r2SCAN+U+rVV10 gives monoclinic LaFe2Br8 (lanthanum iron bromide) [Cm] a ΔE to next VB (same spin) of 0.22 eV.
r2SCAN+rVV10 predicts that triclinic C9H8MnO8 [P-1] has a ΔE to next VB (same spin) of 0.21 eV.